DD-PBE0 on HSE06 geometries predicts that interstitial Rh in diamond cubic Si (space group Fd-3m) (charge +1, spin 1, about Td symmetry, nucleus: Si with 4 Si at 2.36 Å, 6.08 Å from the atom with the most spin, mean of 24 alike) has a net spin on the atom (in its Voronoi cell) of 0.006 electrons.